Simulation summary

At the B3LYP-D4/C-PCM with no outer waters level, [Fe(C$_{3}$H$_{3}$O$_{4}$)(H$_{2}$O)$_{5}$]⁺ in aqueous solution (octahedral, quintet, ligand bound by 1 carboxyl O, protonated at carboxyl O; ligand, in any protonation state: malonate) shows an iron–carboxyl oxygen bond length of 2.063 Å, a length of the shortest Fe–OH₂ bond of 2.164 Å and a d$_{max}$(Fe–OH2) of 2.198 Å.
At the B3LYP-D4/C-PCM with no outer waters level, [Fe(C$_{5}$H$_{8}$NO$_{4}$)(OH)(H$_{2}$O)$_{3}$]⁺ in aqueous solution (octahedral, sextet, ligand bound by 1 amine N and 1 carboxyl O, protonated at carboxyl O; ligand, in any protonation state: L-glutamate) shows an iron–carboxyl oxygen bond length of 2.016 Å, a Fe–N(amine) distance of 2.154 Å, a Fe–O(hydroxide) bond distance of 1.852 Å, a length of the shortest Fe–OH₂ bond of 2.081 Å and a d$_{max}$(Fe–OH2) of 2.159 Å.